Simulation summary

Calculations on hafnium diffusion along the (11-21)[1-100] symmetric tilt grain boundary in hexagonal close-packed ruthenium with RPBE (remark: the same calculation in r2SCAN missed its lab check) yield a migration energy of the substitutional hafnium–ruthenium vacancy complex along [1-100] of 1.73 eV and a migration energy of the substitutional hafnium–ruthenium vacancy complex along [11-2-6] of 1.77 eV.